First-principles data

When the (112̄0) facet of Ba-Sr-Au compound BaSrAu₄ (P6/mmm, no. 191) (7.1 Å thick) is calculated with PBEsol+D3(BJ) (remark: doubtful: it includes the strain energy of another functional's geometry), the surface energy is 1.27 J/m².